S for Si in the film (site 1, with 2 Ti and 2 Si as neighbours) at a contact of amorphous Ti0.50Si0.50 on Si, wide sample 9 / a tunnelling model on HSE06+SOC / log₁₀[ρ_c/(Ω cm²)] -9.12
Sb for Si in plane 2 (site 3, with 2 Ti and 3 Si as neighbours) at a contact of amorphous Ti0.50Si0.50 on Si, sample 9 / a tunnelling model on r2SCAN (VASP, relaxed, spin orbit: False) / log₁₀[ρ_c/(Ω cm²)] -9.35
In in a void of the film (site 2, with 2 Ti and 6 Si as neighbours) at a contact of amorphous Ti0.50Si0.50 on Si, sample 21 / a tunnelling model on r2SCAN (VASP, relaxed, spin orbit: False) / log₁₀[ρ_c/(Ω cm²)] -8.95
B substituting for Si in plane 3 (site 1, 4 Si neighbors) at the a-Ti0.50Si0.50/Si interface, wide sample 1 / a tunnelling model on r2SCAN (VASP, relaxed) / log₁₀[ρ_c/(Ω cm²)] -8.78
Ga-for-Si substitution in layer 2 of a-Ti0.50Si0.50/Si interface sample 19 (site 4, NN: 1 Ti + 4 Si) / a tunnelling model on HSE06+SOC / log₁₀[ρ_c/(Ω cm²)] -9.05
substitutional As on Si site 4 (3 Ti and 3 Si neighbours) in plane 1 of the a-Ti0.50Si0.50/Si contact (wide sample 1) / a tunnelling model on r2SCAN (VASP, relaxed) / log₁₀[ρ_c/(Ω cm²)] -9.37
Se-for-Si substitution in layer 2 of a-Ti0.50Si0.50/Si interface sample 14 (site 2, NN: 2 Ti + 3 Si) / a tunnelling model on r2SCAN (our DFT code, on VASP's structure) / log₁₀[ρ_c/(Ω cm²)] -9.04
Ga_Si at the a-Ti0.33(Si,Ge)0.67/Si0.5Ge0.5 contact (sample 3, plane 3, site 1, neighbours: 1 Ge, 3 Si) / a tunnelling model on HSE06+SOC / log₁₀[ρ_c/(Ω cm²)] -9.28
Al for Ge in the film (site 6, with 3 Ti, 1 Ge and 2 Si as neighbours) at a contact of amorphous Ti0.33(Si,Ge)0.67 on Si0.5Ge0.5, sample 3 / a tunnelling model on r2SCAN (VASP, relaxed) / log₁₀[ρ_c/(Ω cm²)] -8.96
amorphous Ti0.50(Si,Ge)0.50 contact to Si0.5Ge0.5 with As substituted for Ge at film site 24 (neighbours: 7 Ti, wide sample 6) / a tunnelling model on r2SCAN (VASP, relaxed, k points: 3) / log₁₀[ρ_c/(Ω cm²)] -8.84
Sb_Si at the a-Ti0.33(Si,Ge)0.67/Si0.5Ge0.5 contact (sample 4, plane 4, site 1, neighbours: 1 Ge, 3 Si) / a tunnelling model on HSE06+SOC / log₁₀[ρ_c/(Ω cm²)] -9.45
S for Si in plane 1 (site 1, with 2 Ge and 2 Si as neighbours) at a contact of amorphous Ti0.50(Si,Ge)0.50 on Si0.5Ge0.5, sample 11 / a tunnelling model on r2SCAN (VASP, relaxed, force limit: 0.01) / log₁₀[ρ_c/(Ω cm²)] -8.94